Simulation summary

compound, system, method, remark, result
gaseous CoCp(CO)(N2), name: carbonyl(cyclopentadienyl)(dinitrogen)cobalt, binary-encounter-Bethe (BEB) theory on G0W0 levels//ωB97X-D3(BJ), not checked against measurements; a ground state's spin is unsure, peak total electron-impact ionization cross section 22.0 Å²; electron energy at the peak of the ionization cross section 87 eV
gaseous Zn(OSiH3), name: (siloxo)zinc, binary-encounter-Bethe (BEB) theory on Hartree-Fock orbitals with an ωB97M-V threshold, this method missed its lab check, peak total electron-impact ionization cross section 8.23 Å²
gaseous SiHFClBr, name: bromochlorofluorosilane, binary-encounter-Bethe (BEB) theory on Hartree-Fock orbitals with an ωB97M-V threshold, this method missed its lab check, peak total electron-impact ionization cross section 10.2 Å²
gaseous InMe(SiH3), name: methyl(silyl)indium, binary-encounter-Bethe (BEB) theory on G0W0 levels//ωB97X-D3(BJ), this method missed its lab check, peak total electron-impact ionization cross section 13.2 Å²
gaseous TeI, name: tellurium monoiodide, binary-encounter-Bethe (BEB) theory on G0W0 levels//ωB97X-D3(BJ), this method missed its lab check, peak total electron-impact ionization cross section 11.5 Å²
gaseous SiH2(NiPr2), name: (diisopropylamido)dihydridosilicon, binary-encounter-Bethe (BEB) theory on Hartree-Fock orbitals with an ωB97M-V threshold, this method missed its lab check, peak total electron-impact ionization cross section 21.7 Å²
gaseous dmae, name: 2-dimethylaminoethoxyl radical, binary-encounter-Bethe (BEB) theory on G0W0 levels//ωB97X-D3(BJ), this method missed its lab check, peak total electron-impact ionization cross section 15.6 Å²
gaseous Si(OtBu), name: (tert-butoxo)silicon, binary-encounter-Bethe (BEB) theory on Hartree-Fock orbitals with an ωB97M-V threshold, this method missed its lab check, peak total electron-impact ionization cross section 15.4 Å²
gaseous SiH3(dmp), name: (3-dimethylaminopropyl)silane, binary-encounter-Bethe (BEB) theory on G0W0 levels//ωB97X-D3(BJ), this method missed its lab check, peak total electron-impact ionization cross section 21.8 Å²
gaseous Ga(MeCp)Me, name: methyl(methylcyclopentadienyl)gallium, binary-encounter-Bethe (BEB) theory on Hartree-Fock orbitals with an ωB97M-V threshold, this method missed its lab check, peak total electron-impact ionization cross section 19.9 Å²
gaseous SnHMe, name: hydrido(methyl)tin, binary-encounter-Bethe (BEB) theory on G0W0 levels//ωB97X-D3(BJ), this method missed its lab check, peak total electron-impact ionization cross section 8.72 Å²
gaseous GeMe3Et, name: ethyltrimethylgermane, binary-encounter-Bethe (BEB) theory on Hartree-Fock orbitals with an ωB97M-V threshold, this method missed its lab check, peak total electron-impact ionization cross section 17.9 Å²
gaseous SiF3(NEt2), name: (diethylamino)trifluorosilane, binary-encounter-Bethe (BEB) theory on G0W0 levels//ωB97X-D3(BJ), this method missed its lab check, peak total electron-impact ionization cross section 18.7 Å²
gaseous Mo(NtBu)(NMe2)2, name: (tert-butylimido)bis(dimethylamido)molybdenum, binary-encounter-Bethe (BEB) theory on G0W0 levels//ωB97X-D3(BJ), not checked against measurements; a ground state's spin is unsure, peak total electron-impact ionization cross section 39.0 Å²; electron energy at the peak of the ionization cross section 70 eV
gaseous RhCp(NCMe), name: (acetonitrile)(cyclopentadienyl)rhodium, binary-encounter-Bethe (BEB) theory on G0W0 levels//ωB97X-D3(BJ), not checked against measurements, peak total electron-impact ionization cross section 26.1 Å²; electron energy at the peak of the ionization cross section 74 eV
gaseous BMe2Et, name: ethyldimethylborane, binary-encounter-Bethe (BEB) theory on G0W0 levels//ωB97X-D3(BJ), this method missed its lab check, peak total electron-impact ionization cross section 14.7 Å²
gaseous PH2(tBu), name: (tert-butyl)phosphine, binary-encounter-Bethe (BEB) theory on G0W0 levels//ωB97X-D3(BJ), this method missed its lab check, peak total electron-impact ionization cross section 16.4 Å²
gaseous Al(iPr), name: isopropylaluminium, binary-encounter-Bethe (BEB) theory on Hartree-Fock orbitals with an ωB97M-V threshold, this method missed its lab check, peak total electron-impact ionization cross section 12.3 Å²
gaseous Se(NEtMe)(OH), name: (ethylmethylamido)(hydroxo)selenium, binary-encounter-Bethe (BEB) theory on G0W0 levels//ωB97X-D3(BJ), this method missed its lab check, peak total electron-impact ionization cross section 17.6 Å²
gaseous AlCl(OtBu), name: (tert-butoxo)chloroaluminium, binary-encounter-Bethe (BEB) theory on G0W0 levels//ωB97X-D3(BJ), this method missed its lab check, peak total electron-impact ionization cross section 19.7 Å²
gaseous AsMe, name: methylarsenic, binary-encounter-Bethe (BEB) theory on G0W0 levels//ωB97X-D3(BJ), this method missed its lab check, peak total electron-impact ionization cross section 7.68 Å²
gaseous BHI2, name: diiodoborane, binary-encounter-Bethe (BEB) theory on Hartree-Fock orbitals with an ωB97M-V threshold, this method missed its lab check, peak total electron-impact ionization cross section 12.5 Å²
gaseous GaFBr, name: bromofluorogallium, binary-encounter-Bethe (BEB) theory on Hartree-Fock orbitals with an ωB97M-V threshold, this method missed its lab check, peak total electron-impact ionization cross section 7.43 Å²
gaseous Nb(NH2)5, name: pentaamidoniobium, binary-encounter-Bethe (BEB) theory on G0W0 levels//ωB97X-D3(BJ), not checked against measurements, peak total electron-impact ionization cross section 21.1 Å²; electron energy at the peak of the ionization cross section 74 eV
gaseous Te(SiMe3)Cl, name: chloro(trimethylsilyl)tellurium, binary-encounter-Bethe (BEB) theory on Hartree-Fock orbitals with an ωB97M-V threshold, this method missed its lab check, peak total electron-impact ionization cross section 20.1 Å²
gaseous SnMe(NMe2)2, name: bis(dimethylamido)(methyl)tin, binary-encounter-Bethe (BEB) theory on G0W0 levels//ωB97X-D3(BJ), this method missed its lab check, peak total electron-impact ionization cross section 25.7 Å²
gaseous AlH(NMe3), name: hydrido(trimethylamine)aluminium, binary-encounter-Bethe (BEB) theory on Hartree-Fock orbitals with an ωB97M-V threshold, this method missed its lab check, peak total electron-impact ionization cross section 14.8 Å²
gaseous Te(iPr)F, name: fluoro(isopropyl)tellurium, binary-encounter-Bethe (BEB) theory on G0W0 levels//ωB97X-D3(BJ), this method missed its lab check, peak total electron-impact ionization cross section 14.8 Å²
gaseous GaF3(OMe2), name: (dimethyl ether)trifluorogallium, binary-encounter-Bethe (BEB) theory on G0W0 levels//ωB97X-D3(BJ), this method missed its lab check, peak total electron-impact ionization cross section 13.4 Å²
gaseous CH2ClI, name: chloroiodomethane, binary-encounter-Bethe (BEB) theory on G0W0 levels//ωB97X-D3(BJ), this method missed its lab check, peak total electron-impact ionization cross section 11.6 Å²
gaseous NHCl, name: chlorohydridonitrogen, binary-encounter-Bethe (BEB) theory on Hartree-Fock orbitals with an ωB97M-V threshold, this method missed its lab check, peak total electron-impact ionization cross section 5.24 Å²
gaseous Fe(CO)3(PF3), name: tricarbonyl(trifluorophosphine)iron, binary-encounter-Bethe (BEB) theory on Hartree-Fock orbitals with an ωB97M-V threshold, not checked against measurements; its ionization threshold is unsure; a ground state's spin is unsure, peak total electron-impact ionization cross section 15.3 Å²; electron energy at the peak of the ionization cross section 108 eV